Calculated properties

Task: estimate the r²SCAN result for tetragonal AlAg2 in I4/mmm, No. 139.
Answer: volume 16.3 Å³/atom

Q: What does BEEF-vdW give for trigonal LiTlZrF6 in P312, No. 149 ((0001) in-plane biaxial strain of +1.5%)?
A: The volume is 18.8 Å³/atom.